First-principles data

According to r²SCAN+rVV10, a free-standing (100) slab of nonpolar orthorhombic (Pbcn) Hf0.5Zr0.5O2 with 6 cation layers (Miller indices referred to a 4.9 × 5.7 × 5.2 Å cell, alternating Hf and Zr planes, under -3% biaxial strain, clean surfaces) (remark: the same calculation in HSE06 missed its lab check; it may have no barrier to the lower form; only metastable; the k-mesh can miss a band edge) has a depth of the bulk valence band maximum below the higher of the two surface vacuum levels of 8.07 eV and a bulk-based ionization potential (IP) of the surface with lower E_vac of 7.81 eV.
According to r²SCAN molecular dynamics, the recoil ejection of GaCl from the surface of initially bare GaAs(110), then modified (added Cl: 3.0 per nm²) (kick along the outward normal to the group GaCl as a whole with ligands that it shared with its neighbours, which has 3 Ga-As and 1 Cl-Ga bonds to the surface and whose Ga lies 1.91 Å below the highest atom, 1.35 nm² cell at 0 K, one trajectory after a recoil of 5.882 eV) has a spin magnetic moment within the atom-centered spheres of the GaCl at 232.96 fs into the trajectory of 0.00 μ_B.
At the HSE06 (partly with r²SCAN force constants) + T-matrix level, calcium on the indium site (CaIn) in c-indium oxide (C2 site of the In sublattice, net charge -1) (remark: not checked against measurements; the defect's scattering is probably a little low; a charged defect's resonance can depend on the cell's size) shows a lowest resonant phonon-scattering frequency, sharp or broad, from the scattering phase shifts of 4.8 THz.
At the r²SCAN+rVV10 level, the ligand transfer Cl* + Si(CH3)3(NMe2) → NMe2* + SiCl(CH3)3, which hands NMe2 to a top Hf atom (originally bonded to 4 O and 3 Cl) on chlorinated m-HfO2(-111), Cl areal density 9.2 × 10¹⁴ cm⁻² (in-plane supercell area: 1.31 nm2) (remark: not checked against measurements; a far lower form of the product probably exists; includes the strain of a crowded layer; the product has a lower form) shows an energy of the separated products relative to the separated reactants of 1.44 eV and an E_des of the gaseous product of 0.42 eV.
According to HSE06, Ca on Y's site next to F on O's site in cubic Y2O3 (space group Ia-3) (charge +1, spin 1/2, on the Y site with 6 O at a mean 2.28 Å, about C1 symmetry, nucleus: O with 4 Y at 2.24 to 2.34 Å, 2.84 Å from the atom with the most spin) has a principal component of A(¹⁷O) with the smallest absolute value of 3.52 MHz, a ¹⁷O HFC principal value Aii (second largest in magnitude) of 3.67 MHz, a ¹⁷O HFC principal value Aii (greatest in magnitude) of -32.6 MHz and a core-polarisation term of the isotropic ¹⁷O HFCC of 10.3 MHz.
At the rev-vdW-DF2 level, monolayer WS2 on a polar monolayer of α-In2Se3-type Al2Se3 (2×2 on √3×√3 cells, rotated by 30°, the polar layer strained to fit, as the polar layer's dipole switches from away from WS2 to toward it) (remark: not checked against measurements; sensitive to the choice of valence shells) shows an energy change per unit area of 0.35 meV/Å².
At the harmonic transition-state theory on optB88-vdW//rev-vdW-DF2 level, SiCl2SiCl3* dissociation into SiCl3* and SiCl2* on the Si/Ti-terminated Ti5Si3(0001) surface (remark: the same calculation in rev-vdW-DF2 missed its lab check on barriers; the program warned about an electronic state) shows a log10(kf/s⁻¹) at 200 °C of 8.4, a log10(kf/s⁻¹) at 300 °C of 9.1, a log10(kf/s⁻¹) at 400 °C of 9.6 and a common logarithm of the rate constant of the back reaction in s⁻¹ per site, at 300 °C and unit coverages of -8.0.
According to r²SCAN, an In atom (bonded to 4 O and 1 H; to 4 O without the defect; 2.24 Å from the defect) at an O vacancy holding one H (charge -1; as H on metal; the missing O was bonded to 3 In; nearest metals In at 1.8 Å, In at 2.2 Å, In at 2.2 Å, In at 2.9 Å and In at 3.6 Å) in a-InGaZnO (In:Ga:Zn = 10:1:1) (remark: not checked against measurements; a learned potential made the glass; it may ionize in a larger cell; metals trap two of the electrons, and in HSE06 such forms are almost never as stable as charge +1; without the cell's charged background, about 0.2 eV higher per unit of positive charge; with the core hole its sign may differ) has an initial-state chemical shift of the In 1s binding energy from its mean in the defect-free film of 0.42 eV and a ΔEB(In 1s, initial state) with respect to the same site in the defect-free cell of -0.21 eV.
At the RPBE on r²SCAN geometries level, one impact of a neutral 25 eV F atom on clean (100) surface of TiN (incidence along the surface normal, lateral distance 1.08 Å to an N at the top and 1.12 Å to a Ti 0.2 Å below the top, slab temperature 0 K, at peak projectile force) (remark: not checked against measurements; one trajectory, not a mean) shows a potential energy change ΔE_pot from the resting slab and far-off projectile of 11.72 eV.
According to HISS, an As dangling bond (backed by two Ga and one Al) with added H near the interface of Al2O3 on As-terminated GaAs(001) (1.0 Å into the GaAs from interface 2, the lower As-terminated (001) face of GaAs against Al2O3) (remark: one site in one model; a lower structure may be missing; a nearby site is lower; a lower state of another sort isn't counted; not checked against measurements) has an E_bind of H (isolated-atom reference, positive = stable against loss of the atom), same charge +1 with and without the atom of 0.85 eV.
At the LAK on r²SCAN geometries level, a Ga atom (bonded to 4 O; 2.76 Å from the defect) at an O vacancy holding one H (charge -1; as H on metal; the missing O was bonded to 1 Ga and 3 Zn; nearest metals Ga at 1.8 Å, Zn at 2.6 Å, Zn at 2.6 Å, Zn at 2.7 Å and Ga at 2.8 Å) in a-Ga-Zn-O (cation ratio Ga:Zn = 1:1) (remark: such values missed their lab check; a learned potential made the glass; metals trap two of the electrons; includes a lasting rearrangement of the glass) shows a ⁷¹Ga NMR quadrupolar coupling parameter C_Q of 19.1 MHz.
According to r²SCAN+rVV10, the band of the symmetric Hf-C stretch of CH bonded to two C and Hf (one mode per cell) at the reacting site after the step HfCp(NMe2)3 → Hf(C5H5)(NMe2)2* + NMe2* on bare Si(100), with buckled dimers (p(2×2)) (1.2 nm² cell) (remark: the product may have lower forms) has a harmonic frequency of 314 cm-1 and a harmonic wavenumber with deuterium substituted for hydrogen of 294 cm-1.
According to HISS, the complex formed by an oxygen vacancy defect and fluorine on the oxygen site (VO–FO) in quartz (silica) (space group No. 154) (spin state with total moment 0 μB for defect charge +3 and 1 μB for defect charge +2, metastable form of the defect at charge +3) (remark: one charge is never the lowest (negative U); the pair isn't bound at some charges; an unsure charge correction; this method missed its lab check) has a charge-state transition level (3+/2+) referenced to the VBM of 1.69 eV and a charge-state transition level (3+/2+) under the CBM of 7.29 eV.
According to PBEsol on r²SCAN+rVV10 geometries, a polar Pca2_1 Hf0.5Zr0.5O2(001) slab between the (110) faces of two molybdenum electrodes shorted together (8 cation planes thick, ordered alloy, bcc Mo strained to fit the film, single domain, polarization counted from cubic fluorite, with In in place of all the outermost cations and 1/2 O removed for each outermost cation at its top interface, at the top electrode) (remark: the same calculation in r2SCAN+rVV10 missed its lab check; an interface reacted; includes any change in the interface's bonding) has a change in the interfacial barrier EC − EF on ferroelectric switching (P away from minus toward the electrode) of 0.92 eV.
According to HSE06, molybdenum on the aluminum site (MoAl) in wurtzite aluminum nitride (space group No. 186) (charge 0, spin 1/2, about Cs symmetry, nucleus: N with 3 Al at 1.87 Å and 1 Mo at 2.22 Å, 2.22 Å from the atom with the most spin) (remark: the ground state is unsure) has a smallest-magnitude principal value of the ¹⁴N hyperfine tensor of 0.16 MHz, a ¹⁴N A-tensor eigenvalue of intermediate magnitude of -3.47 MHz, a largest-magnitude principal component of the nitrogen-14 hyperfine interaction of -3.88 MHz and a core-polarization correction to the ¹⁴N Fermi-contact hyperfine coupling of -0.29 MHz.
At the r²SCAN level, a tellurium vacancy defect (VTe) in zinc blende cadmium telluride (lowest-energy configuration for each charge state) (remark: not checked against measurements) shows a defect relaxation volume in charge state +2 at EF = E_VBM of 37.4 Å3, a V_rel (q = +2, EF = CBM) of 62.9 Å3, a gradient of formation energy against tensile biaxial strain, (001) plane, charge +2, p-type limit (EF at VBM) of -62 meV/% and a strain derivative of the defect formation energy under uniaxial tension along [110], charge state +2, Fermi level at the VBM of -31 meV/%.